First-principles data

Al8Mo3 in C2/m, interstitial O next to a vacancy of Al, vacancy on the 4i Al site whose nearest neighbor is Mo at 2.55 Å, cell with β = 101°; RPBE (remark: not checked against measurements); formation energy relative to the most stable O site in the extreme Al-rich limit, where a native defect has zero formation energy 3.24 eV; formation energy relative to the most stable O site in the extreme Mo-rich limit, where a native defect has zero formation energy 0.84 eV; ΔE_f relative to the most stable O site (midpoint chemical potentials) 1.61 eV
Al5W in P6322, O interstitial complexed with an Al-site vacancy (O_i–V_Al), vacant Al 6g position; RPBE (remark: not checked against measurements); formation energy relative to the most stable O site in the extreme Al-rich limit, where a native defect has zero formation energy 1.29 eV; formation energy relative to the most stable O site in the extreme W-rich limit, where a native defect has zero formation energy 0.81 eV; ΔE_f relative to the most stable O site (midpoint chemical potentials) 1.05 eV
Al2Ti in Cmmm, interstitial O next to a vacancy of Al, vacancy on the 2b Al site, with the a axis shorter than b; RPBE (remark: not checked against measurements); formation energy relative to the most stable O site in the extreme Al-rich limit, where a native defect has zero formation energy 1.16 eV; formation energy relative to the most stable O site in the extreme Ti-rich limit, where a native defect has zero formation energy 0.46 eV; ΔE_f relative to the most stable O site (midpoint chemical potentials) 0.81 eV
CoSi2 in Fm-3m, interstitial O, having pushed one Co off its site; DFT-r2SCAN (remark: not checked against measurements); formation energy relative to the most stable O site in the extreme Co-rich limit, where a native defect has zero formation energy 0.00 eV; formation energy relative to the most stable O site in the extreme Si-rich limit, where a native defect has zero formation energy 0.70 eV; ΔE_f relative to the most stable O site (midpoint chemical potentials) 0.23 eV
Pd2Al3 in P-3m1, interstitial O, having pushed one Pd off its site; DFT-r2SCAN (remark: not checked against measurements; a lower pair with a displaced host atom isn't counted); formation energy relative to the most stable O site in the extreme Pd-rich limit, where a native defect has zero formation energy 0.00 eV; formation energy relative to the most stable O site in the extreme Al-rich limit, where a native defect has zero formation energy 0.63 eV; ΔE_f relative to the most stable O site (midpoint chemical potentials) 0.10 eV
Cu2Al3 in P-3m1, O interstitial complexed with an Al-site vacancy (O_i–V_Al), Al vacancy at Wyckoff 1a; DFT-r2SCAN (remark: not checked against measurements; a lower pair with a displaced host atom isn't counted; only metastable, as the same atoms are lower as a pair); formation energy relative to the most stable O site in the extreme Cu-rich limit, where a native defect has zero formation energy 1.26 eV; formation energy relative to the most stable O site in the extreme Al-rich limit, where a native defect has zero formation energy 1.89 eV; ΔE_f relative to the most stable O site (midpoint chemical potentials) 1.50 eV